According to DFT-r2SCAN, ordered Ba0.75Ca0.25O (Amm2) has a density of 5.34 g/cm³, an energy above competing phases of 103 meV/atom and a cohesive energy of 5.22 eV/atom.
At the DFT-r2SCAN level, Mg2Co5B4 (Fmmm) shows a density of 5.74 g/cm³, an energy above competing phases of 33 meV/atom, a cohesive energy of 4.90 eV/atom and a states at Fermi level of 0.23 per eV per atom.
At the DFT-r2SCAN level, SrCu2O3 (Cmmm) shows a density of 5.51 g/cm³, an energy above competing phases of 8 meV/atom and a cohesive energy of 4.56 eV/atom.
At the DFT-r2SCAN level, Mn4Fe8Ge3Si (C2/m) shows a density of 8.16 g/cm³, an energy above competing phases of 143 meV/atom and a states at Fermi level of 0.33 per eV per atom.
At the DFT-HSE06 level, Be15HgGe16P32 (P-4) shows a density of 3.65 g/cm³ and an energy above competing phases of 10 meV/atom.
According to r2SCAN+rVV10, thallium indium disulfide-III (P63/mmc) has a density of 6.71 g/cm³, an energy above competing phases of -32 meV/atom and a cohesive energy of 3.49 eV/atom.
According to DFT-r2SCAN, LaPtAl4 (Cmcm) has a density of 6.25 g/cm³, an energy above competing phases of 33 meV/atom, a cohesive energy of 4.79 eV/atom and a states at Fermi level of 0.33 per eV per atom.
According to rev-vdW-DF2, ScCl (R-3m) has a density of 2.92 g/cm³, an energy above competing phases of 25 meV/atom and a states at Fermi level of 0.97 per eV per atom.